GGA-PBEsol predicts that the (110) surface of Hf2MoPtSi2 in Pmc21 (10.1 Å film) has a γ_surf of 2.64 J m⁻².
MACE-MPA-0 (machine-learned potential) predicts that the YNbSn(100) surface in P4/nmm, No. 129 (4.2 Å thick) has a γ_surf of 1.26 J m⁻².
r2SCAN meta-GGA gives the (11-20) surface of SrAgCu in P-6m2 (13.4 Å film) a γ_surf of 0.82 J m⁻².
r2SCAN+SOC predicts that the Mg3PtPd2(101) surface in P4/mmm, No. 123 (11.5 Å thick) has a γ_surf of 1.57 J m⁻².
r2SCAN meta-GGA predicts that the KTlCdSnTe4(001) surface in I222, No. 23 (12.7 Å thick) has a γ_surf of 0.18 J m⁻².
rVV10 gives the CsRbPdS2(100) surface in Imm2, No. 44 (11.0 Å thick) (remark: doubtful: it includes the strain energy of another functional's geometry) a γ_surf of 0.75 J m⁻².
HSE12 gives the (100) surface of BaPt2GeBi in P21/m (9.5 Å film) (remark: doubtful: it includes the strain energy of another functional's geometry) a γ_surf of 0.65 J m⁻².
GGA-PBEsol predicts that the BaVF6(11-20) surface in R-3, No. 148 (3.7 Å thick) has a γ_surf of 0.24 J m⁻².
r2SCAN+rVV10 gives the ordered In0.2Ga0.8As0.4Sb0.6(100) surface in I-4m2, No. 119 (6.4 Å thick) a γ_surf of 0.70 J m⁻².
HSE03 predicts that the TiAl3N4(100) surface in I4/mmm, No. 139 (8.2 Å thick) (remark: doubtful: it includes the strain energy of another functional's geometry) has a γ_surf of 1.43 J m⁻².
HSE06 hybrid DFT predicts that the ordered PbS0.4Se0.2Te0.4(010) surface in C2/m, No. 12 (4.4 Å thick) has a γ_surf of 0.16 J m⁻².
GGA-PBEsol gives the CsHSe(11-20) surface in R3m, No. 160 (14.0 Å thick) a γ_surf of 0.15 J m⁻².
PET-OMat-S (machine-learned potential) predicts that the MnGa2O4(110) surface in C2/m, No. 12 (8.6 Å thick) (remark: not the ground state) has a γ_surf of 0.78 J m⁻².
HISS gives the BaY3Ru(001) surface in Pmma, No. 51 (19.9 Å thick) (remark: doubtful: it includes the strain energy of another functional's geometry) a γ_surf of 0.56 J m⁻².
HSE12s gives the Zr2TiC2(010) surface in C2/m, No. 12 (4.7 Å thick) (remark: doubtful: it includes the strain energy of another functional's geometry) a γ_surf of 1.82 J m⁻².
MS1 gives the (010) surface of La3GaSi in P21/m (4.9 Å film) (remark: doubtful: it includes the strain energy of another functional's geometry) a γ_surf of 0.81 J m⁻².
HSE06 hybrid DFT predicts that the (10-10) surface of Sc2HfB6 in P6/mmm (4.7 Å film) (remark: doubtful: it includes the strain energy of another functional's geometry) has a γ_surf of 3.21 J m⁻².
HSE06 hybrid DFT gives the ordered Ga0.4Al0.6As(010) surface in Cm, No. 8 (4.0 Å thick) a γ_surf of 0.60 J m⁻².
GGA-PBEsol predicts that the (010) surface of ScIn2N3 in Immm (9.3 Å film) has a γ_surf of 0.94 J m⁻².
SevenNet-0 (machine-learned potential) predicts that the Hf3Zr6N(010) surface in Cmc2_1, No. 36 (8.4 Å thick) has a γ_surf of 1.20 J m⁻².
GGA-PBEsol gives the CoB(110) surface in I4_1/amd, No. 141 (5.2 Å thick) a γ_surf of 2.52 J m⁻².
HSE06 hybrid DFT gives the (110) surface of TiTa2Ru4Al in P4/mmm (10.9 Å film) (remark: doubtful: it includes the strain energy of another functional's geometry) a γ_surf of 2.48 J m⁻².
r2SCAN meta-GGA gives the (001) surface of Hf6MnZn5 in Immm (20.5 Å film) a γ_surf of 1.90 J m⁻².
r2SCAN meta-GGA predicts that the (110) surface of Cs2TcBr6 in Fm-3m (7.4 Å film) has a γ_surf of 0.12 J m⁻².
r2SCAN meta-GGA predicts that the MgSi2O5(001) surface in Cmcm, No. 63 (14.4 Å thick) has a γ_surf of 0.91 J m⁻².
TM predicts that the ordered Ga0.25Al0.75P0.5Sb0.5(010) surface in Cm, No. 8 (6.2 Å thick) (remark: doubtful: it includes the strain energy of another functional's geometry) has a γ_surf of 0.76 J m⁻².
DFT-LDA predicts that the RuIrCuAl(110) surface in P4mm, No. 99 (8.1 Å thick) (remark: doubtful: it includes the strain energy of another functional's geometry) has a γ_surf of 2.64 J m⁻².
MACE-MPA-0 (machine-learned potential) predicts that the NiCu5(010) surface in Amm2, No. 38 (7.5 Å thick) has a γ_surf of 1.63 J m⁻².
SevenNet-l3i5 (machine-learned potential) predicts that the Mg3La3Pd2In(10-10) surface in P-62m, No. 189 (6.5 Å thick) has a γ_surf of 0.59 J m⁻².
HISS gives the Y6In2C(111) surface in Fm-3m, No. 225 (11.2 Å thick) (remark: doubtful: it includes the strain energy of another functional's geometry) a γ_surf of 1.00 J m⁻².
r2SCAN meta-GGA gives the InBiO2(10-10) surface in P6_3/mmc, No. 194 (14.5 Å thick) a γ_surf of 0.69 J m⁻².
GGA-PBEsol gives the MoAl(001) surface in Fd-3m, No. 227 (7.7 Å thick) a γ_surf of 2.57 J m⁻².